Calculated properties

Crystal, System, Method, Remark, Shortest Hf–O bond length [Å], max. Hf-O bond distance [Å], Distance from surface Hf to the bonded Cl atom of the adsorbate [Å]
pristine monoclinic HfO2(001), "surface Hf atom (bonded to 4 O, and to Cl of the adsorbate; 0.9 Å below the adsorbate-free surface's top heavy atom) beside reacted SiMe3Cl (split into C3H9Si (on O) and Cl (on Hf)), 0.95 nm⁻² coverage", r2SCAN+rVV10, "the surface is metastable, as it has a lower form; other products may be lower", 1.91, 2.11, 2.44